Calculated properties

With GGA-PBEsol, we obtain for manganese substituting for Si at the Σ5 (310)[001] symmetric tilt grain boundary in fluorite CoSi₂ (1.12 solute atoms per nm²) (remark: not checked against measurements; a lower structure may exist) a segregation energy from the same sort of site in bulk CoSi₂ (negative if bound) at the most stable site of -0.47 eV.